Computed values

GeMn2 in I4/mmm by DFT-LDA -> density of states within about 0.4 eV of the Fermi level 1.113 states/eV per atom, spin polarisation near the Fermi level 11.34 %, largest spin moment on one atom 2.055 μB
DyCd2 in P6/mmm by HSE06 hybrid DFT -> density of states within about 0.2 eV of the Fermi level 1.003 states/eV per atom, spin polarisation near the Fermi level -58.96 %, largest spin moment on one atom 4.483 μB